First-principles data

| Formula | System | Functional | Remark | Passivation reaction energy (negative if exothermic) exchanging atoms with black P and Si (Fermi level at mid-gap of Si) [eV] |
|---|---|---|---|---|
| Si4O5N2/Si(001) | Si dangling bond (backed by three Si, a centre of the Pb family) with P in place of the Si near the interface, Si side of interface 1, d = 0.9 Å | r2SCAN | one site in one model; not checked against measurements | -1.37 |